We ran HSE06 on a lithium atom occupying a cadmium lattice site in wurtz-stannite CdCu₂SiSe₄ and found that its (0/-) acceptor level above the valence band is 0.07 eV and its (0/-) acceptor level below the conduction band is 1.50 eV.
When an indium vacancy in GaInAg₂S₄ (I4̄, No. 82) is calculated with r2SCAN with HSE06 band edges (remark: further charges may be stable), the (3+/2+) triple donor level above the valence band is 0.04 eV, the (3+/2+) triple donor level below the conduction band is 1.79 eV, the (2+/+) double donor level above the valence band is 0.15 eV, the (2+/+) double donor level below the conduction band is 1.68 eV, the (2-/3-) triple acceptor level above the valence band is 1.54 eV and the (2-/3-) triple acceptor level below the conduction band is 0.29 eV.
We ran HSE06 on a copper vacancy in Ga₂CuAsTe₂ (I4̄m2, No. 119) and found that its (0/-) acceptor level above the valence band is 0.03 eV and its (0/-) acceptor level below the conduction band is 0.91 eV.
When the carbon-titanium pair (C_{O}–Ti_{Hf}) in m-hafnium dioxide is calculated with r2SCAN (remark: some electrons of C_O–Ti_Hf(-3) may be the host's own), the (2-/3-) triple acceptor level above the valence band is 4.49 eV.
We ran r2SCAN with HSE06 band edges on Ca vacancy in CaSe2O5 (Pbca) and found that its (-/2-) double acceptor level above the valence band is 1.84 eV and its (-/2-) double acceptor level below the conduction band is 3.06 eV.
When a sulfur atom occupying an oxygen lattice site in HfAs₈O₁₈ (C2/c, No. 15) (crystallographic site 8f, atomic coordinates (0.2, 0.44, 0.56)) is calculated with HSE06, the (4+/3+) transition level above the valence band is 0.75 eV, the (4+/3+) transition level below the conduction band is 4.40 eV, the (3+/2+) triple donor level above the valence band is 0.90 eV, the (3+/2+) triple donor level below the conduction band is 4.25 eV, the (2+/0) transition level above the valence band is 1.14 eV and the (2+/0) transition level below the conduction band is 4.01 eV.
When an aluminum interstitial in AlSr₃P₃ (Cmce, No. 64) is calculated with HSE06 (remark: further charges may be stable), the (3+/+) transition level above the valence band is 1.29 eV and the (3+/+) transition level below the conduction band is 0.50 eV.
When a nitrogen atom occupying a tellurium lattice site in Sc₂GeTe₄ (C2/m, No. 12) (Wyckoff site 4i, x = 0.12, y = 0, z = 0.46) is calculated with r2SCAN+rVV10 with HSE06 band edges, the (0/-) acceptor level above the valence band is 0.00 eV and the (0/-) acceptor level below the conduction band is 0.80 eV.
When Mg on Al's site in Al2SbAs (I-42d) is calculated with r2SCAN+rVV10 with HSE06 band edges, the (0/-) acceptor level above the valence band is 0.04 eV and the (0/-) acceptor level below the conduction band is 1.79 eV.
When interstitial H in 4H-AlN (P63mc) is calculated with HSE06, the (+/-) transition level above the valence band is 3.06 eV and the (+/-) transition level below the conduction band is 2.25 eV.
We ran r2SCAN+rVV10 with HSE06 band edges on a zirconium vacancy in CdI2-type zirconium diselenide and found that its (2+/0) transition level above the valence band is 0.01 eV, its (2+/0) transition level below the conduction band is 0.95 eV, its (0/2-) transition level above the valence band is 0.65 eV and its (0/2-) transition level below the conduction band is 0.32 eV.
We ran PBE0 on the hydrogen-hydrogen pair (Hᵢ–Hᵢ) in sinoite (disilicon dinitride oxide) and found that its (2+/0) transition level above the valence band is 2.15 eV.